Simulation summary

- Sc5Ga2Sn in Fmmm, Pb substituting for Sn, 1 in 4: DFT (r2SCAN) energy of substitution 0.4 eV
- Mg3SnSe4 in I-42m, Pb substituting for Sn, 1 in 5: DFT (r2SCAN) energy of substitution -0.7 eV
- MgB$_{7}$ in C2/m, Be-for-Mg substitution (2-fold site), 1 in 8: hybrid DFT (HSE06) energy of substitution 1.4 eV
- Sr2MgIn3Al4 in P-4m2, Ga substituting for Al (site 1 of 3), 1 in 16: hybrid DFT (HSE06) energy of substitution -0.2 eV
- MgNiP in P4/nmm, Al-for-Mg substitution, 1 in 16: DFT (r2SCAN) energy of substitution 0.6 eV
- melilite-type Ba$_{2}$MgGe$_{2}$O$_{7}$, S-for-O substitution (next to 1 Ge), 1 in 14: DFT (PBEsol) energy of substitution 2.4 eV
- davemaoite (CaSiO$_{3}$) in Pm$\bar{3}$m, Fe-for-Si substitution, 1 in 8: DFT (PBEsol) (remark: doubtful: the cell isn't fully relaxed) energy of substitution 5.5 eV
- TaNb2VN4 in P-6m2, W substituting for V, 1 in 4: DFT (PBEsol) energy of substitution 1.1 eV
- KLaO$_{2}$ in P6$_{3}$/mmc, Ca-for-K substitution, 1 in 8: hybrid DFT (HSE06) (remark: doubtful: it includes the strain energy of another functional's geometry) energy of substitution 0.8 eV
- Hf$_{2}$Ti$_{2}$GeSi$_{7}$ in C2, Zn-for-Ge substitution, 1 in 4: PET-OMAD-S (machine-learned potential) energy of substitution 0.8 eV
- CdZnTe2 in P3m1, Ag substituting for Zn, 1 in 9: r2SCAN+rVV10 energy of substitution 1.3 eV
- AgCdInSe$_{3}$ in Cm, Au-for-Cd substitution, 1 in 6: r2SCAN+SOC (remark: doubtful: it includes the strain energy of another functional's geometry) energy of substitution 2.0 eV
- Al4As3Sb in Cm, S substituting for As (site 3 of 4), 1 in 12: SG4 energy of substitution 0.2 eV
- Al5NAs3Sb in P1, Bi substituting for Sb, 1 in 4: DFT-LDA (remark: doubtful: it includes the strain energy of another functional's geometry) energy of substitution 0.6 eV
- Ni$_{2}$SiO$_{4}$ spinel, Li-for-Si substitution, 1 in 4: DFT (PBEsol) (remark: doubtful) energy of substitution 3.3 eV
- L21 TaCo$_{2}$Al, Sb-for-Co substitution, 1 in 16: AM05 (remark: doubtful: it includes the strain energy of another functional's geometry) energy of substitution 3.7 eV
- Heusler FeCo$_{2}$Ge, Mg-for-Co substitution, 1 in 16: DFT (PBEsol) energy of substitution 1.4 eV
- Heusler MnCo$_{2}$Si, Ti-for-Co substitution, 1 in 16: PET-OMat-S (machine-learned potential) energy of substitution 0.5 eV
- Ag$_{2}$ClF$_{2}$ in Fddd, Te-for-Cl substitution, 1 in 6: SOGGA (remark: doubtful: it includes the strain energy of another functional's geometry) energy of substitution 0.6 eV
- Al3NP2 in Imm2, Pb substituting for Al (next to 2 N), 1 in 27: r2SCAN+SOC energy of substitution 2.8 eV
- Ge$_{3}$Si$_{3}$C$_{4}$ in Imm2, In-for-Ge substitution (site 1 of 3), 1 in 15: hybrid DFT (HSE06) energy of substitution 0.5 eV
- CaAl$_{2}$Te$_{4}$ in Cccm, As-for-Te substitution (site 2 of 2), 1 in 16: DFT (r2SCAN) energy of substitution 1.7 eV
- Pd$_{2}$Ge in I4/mmm, Ga-for-Ge substitution, 1 in 8: r2SCAN-L (remark: doubtful: it includes the strain energy of another functional's geometry) energy of substitution -0.3 eV
- WH in P-3m1, Mo substituting for W, 1 in 18: MS0 (remark: doubtful: it includes the strain energy of another functional's geometry) energy of substitution -0.4 eV
- Sr2SnO4 in P42/ncm, Ir substituting for Sn, 1 in 4: r2SCAN+rVV10 energy of substitution 3.6 eV
- HgZnTe$_{2}$ in Pmn2$_{1}$, Se-for-Te substitution (next to 3 Hg and 1 Zn), 1 in 16: rev-vdW-DF2 (remark: doubtful: it includes the strain energy of another functional's geometry) energy of substitution 0.0 eV
- Hf$_{3}$Te$_{2}$ in I4/mmm, Sn-for-Hf substitution (10-fold site), 1 in 15: rVV10 energy of substitution 1.0 eV
- HgS in P4$_{2}$/mnm, Au-for-Hg substitution, 1 in 16: hybrid DFT (HSE06) (remark: doubtful: it includes the strain energy of another functional's geometry) energy of substitution 1.7 eV
- alpha-TeO2 in P41212, Co substituting for Te, 1 in 8: optPBE-vdW (remark: doubtful: it includes the strain energy of another functional's geometry) energy of substitution 1.9 eV
- stannite Cu$_{2}$CdSnS$_{4}$ in I$\bar{4}$2m, Pd-for-Sn substitution, 1 in 4: DFT (PBEsol) energy of substitution 1.6 eV
- CaGe$_{2}$O$_{5}$ in Pbam, Cr-for-Ge substitution (6-fold site), 1 in 8: DFT (PBEsol) energy of substitution -0.3 eV
- HgZnSSe in Cm, Cl-for-S substitution (next to 1 Hg and 3 Zn), 1 in 9: hybrid DFT (HSE06) (remark: doubtful) energy of substitution 0.7 eV